DFT results

crystal; symmetry; theory; result
monoclinic UTiF₇; P2₁, No. 4; r2SCAN+U; "b-axis hole mass mh,b 5.1 m0; hole effective mass along [100] 14 m0"
monoclinic Co₃Mn₂Cr₃O₁₆; Cm, No. 8; r2SCAN+U; "hole effective mass along [100] 1.4 m0; b-axis hole mass mh,b 3.1 m0; hole effective mass along the c axis 50 m0"
monoclinic CsLaSiO₄; P2₁/m, No. 11; r2SCAN; "b-axis hole mass mh,b 3.4 m0; hole effective mass along a direction 15° from [101] 17 m0; hole effective mass along a direction 3° from [101̄] 40 m0"
monoclinic BiSeI; P2₁/m, No. 11; r2SCAN+rVV10; "hole effective mass along a direction 13° from [101] 1.1 m0; b-axis hole mass mh,b 1.8 m0; hole effective mass along a direction 19° from [101̄] 2.2 m0"
K2CdHfS4; P2/m; r2SCAN; "b-axis hole mass mh,b 0.32 m0; hole effective mass mh* at 4° from [100] 1.1 m0; hole eff. mass (4° from ab-plane normal) 5.6 m0"
rhombohedral Ca₇SCl₁₂; R3̄, No. 148; r2SCAN+rVV10; "hole effective mass mh* in the (001) plane 4.2 m0; hole effective mass along the c axis 9.6 m0"
monoclinic Ba₃In₂Sb₄; C2/c, No. 15; r2SCAN+rVV10; "hole eff. mass (13° from ab-plane normal) 0.18 m0; hole effective mass mh* at 13° from [100] 0.53 m0; b-axis hole mass mh,b 0.72 m0"
monoclinic Rb₃Pb₂PuS₆; C2/m, No. 12; r2SCAN+rVV10; "b-axis hole mass mh,b 0.77 m0; hole effective mass along [100] 0.81 m0; effective mass of holes along c* 41 m0"
Cs3CaGe2Cl9; P-3m1; r2SCAN+rVV10; "hole effective mass mh* in the (001) plane 0.64 m0; hole effective mass along the c axis 0.58 m0"
orthorhombic Mg₁₄AlCrO₁₆; Pmmm, No. 47; r2SCAN+U; "hole effective mass along [100] 5.9 m0; b-axis hole mass mh,b 7.4 m0; hole effective mass along the c axis 34 m0"
Li2Ba4Cd3As6; Cmcm; r2SCAN+rVV10; "hole effective mass along [100] 0.23 m0; b-axis hole mass mh,b 0.78 m0; hole effective mass along the c axis 8.4 m0"
Sr2CaAsCl3; P4/mmm; r2SCAN+rVV10; "hole effective mass mh* in the (001) plane 0.39 m0; hole effective mass along the c axis 0.90 m0"
tetragonal Na₂LiPS₄; I4̄2m, No. 121; r2SCAN; "hole effective mass mh* in the (001) plane 1.1 m0; hole effective mass along the c axis 2.3 m0"
monoclinic Tl₂PdI₂Br₄; C2/m, No. 12; r2SCAN+rVV10; "hole eff. mass (11° from ab-plane normal) 0.99 m0; b-axis hole mass mh,b 1.3 m0; hole effective mass mh* at 11° from [100] 2.0 m0"
monoclinic Rb₂Cd₃Br₈; C2/m, No. 12; r2SCAN+rVV10; "b-axis hole mass mh,b 3.8 m0; hole effective mass along the c axis 5.7 m0"
La2OSe2; Pnma; r2SCAN+rVV10; "hole effective mass along the c axis 0.62 m0; hole effective mass along [100] 0.96 m0; b-axis hole mass mh,b 2.5 m0"
monoclinic K₃Ca₂TaO₆; C2/m, No. 12; r2SCAN; "hole effective mass mh* at 6° from [100] 3.3 m0; b-axis hole mass mh,b 4.3 m0; hole eff. mass (6° from ab-plane normal) 10 m0"
orthorhombic RbBa₂PaS₅; Immm, No. 71; r2SCAN+rVV10; "b-axis hole mass mh,b 0.56 m0; hole effective mass along [100] 9.1 m0; hole effective mass along the c axis 11 m0"
monoclinic PtSnF₆; C2/m, No. 12; r2SCAN+rVV10; "effective mass of holes at 18° to the bc-plane normal 6.2 m0; effective hole mass along a direction tilted 18° from the c axis 20 m0; b-axis hole mass mh,b 24 m0"
LiTl3S2; C2/m; r2SCAN+rVV10; "effective hole mass along a direction tilted 14° from the c axis 0.59 m0; effective mass of holes at 14° to the bc-plane normal 1.9 m0; b-axis hole mass mh,b 3.9 m0"
monoclinic Sr₂CaPbBr₈; P2/m, No. 10; r2SCAN+rVV10; "hole effective mass along a direction 15° from [101] 0.84 m0; b-axis hole mass mh,b 0.90 m0; hole effective mass along a direction 18° from [101̄] 2.7 m0"
triclinic C₁₁H₁₆N₄O₂S; P1̄, No. 2; r2SCAN+rVV10; "hole eff. mass (17° from ab-plane normal) 4.6 m0; hole effective mass at 17° from the b axis 7.2 m0; effective mass of holes at 7° to the bc-plane normal 46 m0"
SrMg2Hf2O7; I4/mmm; r2SCAN; hole effective mass mh* in the (001) plane 1.2 m0
TlLa2SbO7; Imma; r2SCAN; "hole effective mass along [100] 0.74 m0; b-axis hole mass mh,b 1.3 m0; hole effective mass along the c axis 3.3 m0"